DFT results

Compound, Theory, Result
H₃Si–GeH₃ bond insertion by CHCl, "OrbMol (a learned potential, on PBE0 structures)", ΔE‡ for insertion 0.66 kJ mol⁻¹; ΔE_rxn -361.97 kJ mol⁻¹; singlet-triplet energy gap ΔEST of the attacker 23.38 kJ mol⁻¹
"C substituting for Ge in plane 4 (site 3, 2 Ge and 2 Si neighbors) at the a-Ti₀.₅₀(Si,Ge)0.50/Si₀.₅Ge₀.₅ interface, sample 1", r²SCAN, ΔV (doped − undoped) -16.5 Å3; energy left over after taking out the dopant atom 0.0016 eV; magnitude of the residual volume change after removing the dopant 0.013 Å3